{"compound": "SrPb2S3", "space_group": "P-3m1, trigonal", "system": "in the unit cell of Ba2SrS3", "method": "DFT-LDA", "calculated band-gap energy [eV]": 1.12}
{"compound": "BrF5", "space_group": "Cmc21, orthorhombic", "system": "pressurized to 1.5 GPa", "method": "TM", "calculated band-gap energy [eV]": 3.71}
{"compound": "AuTa8", "space_group": "I4/mmm, tetragonal", "method": "HSE06 hybrid DFT", "calculated band-gap energy [eV]": 0.00}
{"compound": "SnGe4Si", "space_group": "Imm2, orthorhombic", "system": "pressurized to 4.5 GPa", "method": "GW (G0W0 from r2SCAN)", "calculated band-gap energy [eV]": 0.77}
{"compound": "SrBa2O3", "space_group": "Immm, orthorhombic", "method": "mBEEF", "calculated band-gap energy [eV]": 2.89}
{"compound": "Sc2YN3", "space_group": "Immm", "method": "WC", "calculated band-gap energy [eV]": 0.00}
{"compound": "ScSiTe3", "space_group": "P-31m, trigonal", "method": "r2SCAN+rVV10", "calculated band-gap energy [eV]": 0.83}
{"compound": "MgGeZn2O4", "space_group": "Pmm2, orthorhombic", "method": "r2SCAN meta-GGA", "calculated band-gap energy [eV]": 1.97}